Calculated properties

Within HSE06, low-density amorphous InGaZnO4 (4.75 g/cm³) with an O vacancy (structure 4, 168 atoms per cell, E_F = E_C, μ = ½E(O2)) (remark: a learned potential made the glass; not checked against measurements) is found to have a defect formation energy at the lowest-energy site, q = +2 of 2.67 eV.